First-principles data

At the r²SCAN+rVV10 level, vacancy-compensated 12.5 cation% La-doped ZrO₂ in the polar Pca21 structure (3.12% of O sites vacant, dopants grouped on neighbouring cation sites) (stress-free, Zr28La4O62 cell, single domain, axis 1 the long one and 3 along the polarization as counted from fluorite) (remark: the polar phase is strongly distorted) shows an e33 (clamped-ion) of 0.49 C m⁻², an internal-strain contribution to the piezoelectric constant e33 of 0.74 C m⁻² and a frozen-ion elastic constant C33 of 412 GPa.
At the r²SCAN+rVV10 level, titanium-doped HfO₂ in the polar Pca2_1 phase, Ti on 6.25% of cation sites ((001) film at -2% biaxial strain, one quasi-random Hf30Ti2O64 cell, single domain, axis 1 the long one and 3 along the polarization as counted from fluorite) shows an e33 (clamped-ion) of 0.68 C m⁻², an internal-strain contribution to the piezoelectric constant e33 of -1.44 C m⁻² and a frozen-ion elastic constant C33 of 470 GPa.
According to r²SCAN+rVV10, calcium-doped HfO₂ in the polar Pca2_1 phase, Ca on 3.12% of cation sites with compensating V_O on 1.56% of O sites ((001) film at -2% biaxial strain, one quasi-random Hf31CaO63 cell, single domain, axis 1 the long one and 3 along the polarization as counted from fluorite) has an e33 (clamped-ion) of 0.62 C m⁻², an internal-strain contribution to the piezoelectric constant e33 of -1.38 C m⁻² and a frozen-ion elastic constant C33 of 463 GPa.
At the r²SCAN+rVV10 level, cation-deficient wurtzite Al₀.₇₅Sc₀.₂₅N with 2.08% of cation sites vacant to compensate Si on 6.25% of cation sites ((0001) film at -2% biaxial strain, one quasi-random Al32Sc12Si3N48 cell, single domain) shows an e33 (clamped-ion) of -0.61 C m⁻², an internal-strain contribution to the piezoelectric constant e33 of 2.30 C m⁻² and a frozen-ion elastic constant C33 of 431 GPa.
According to r²SCAN+rVV10, w-Al₀.₆₇Sc₀.₃₃N:Lu with Lu at 16.7% of cation sites (stress-free, one quasi-random Al24Sc16Lu8N48 cell, single domain) has an e33 (clamped-ion) of -0.43 C m⁻², an internal-strain contribution to the piezoelectric constant e33 of 3.58 C m⁻² and a frozen-ion elastic constant C33 of 327 GPa.
According to r²SCAN+rVV10, zinc- and silicon-codoped wurtzite GaN, with 4.17% and 4.17% of cation sites occupied, respectively (stress-free, one quasi-random Ga44Zn2Si2N48 cell, single domain) has an e33 (clamped-ion) of -0.86 C m⁻², an internal-strain contribution to the piezoelectric constant e33 of 1.65 C m⁻² and a frozen-ion elastic constant C33 of 471 GPa.
At the r²SCAN+rVV10 level, gallium-doped Hf₀.₅Zr₀.₅O₂ in the polar Pca2_1 phase, Ga on 6.25% of cation sites with compensating V_O on 1.56% of O sites ((111) film at -1% biaxial strain, one quasi-random Hf15Zr15Ga2O63 cell, single domain, axis 1 the long one and 3 along the polarization as counted from fluorite) shows an e33 (clamped-ion) of 0.58 C m⁻², an internal-strain contribution to the piezoelectric constant e33 of -2.23 C m⁻² and a frozen-ion elastic constant C33 of 457 GPa.
According to r²SCAN+rVV10, wurtzite AlN with Zn on 16.7% of the cation sites and Si on 16.7% of the cation sites ((0001) film at +3% biaxial strain, one quasi-random Al32Zn8Si8N48 cell, single domain) has an e33 (clamped-ion) of -0.41 C m⁻², an internal-strain contribution to the piezoelectric constant e33 of 2.17 C m⁻² and a frozen-ion elastic constant C33 of 437 GPa.